The W-Sr pair (WHf–SrHf) in m-HfO2 (q = +1, S = 1/2, approximately C1 symmetry) was studied in PBEsol on HSE06 geometries (remark: this charge is never the stable one), where its total spin population on the Hf atoms equals -0.02 electrons, its total spin population on the O atoms equals 1.00 electrons, its total spin population on the Sr atoms equals 0.02 electrons and its total spin population on the W atoms equals 0.00 electrons.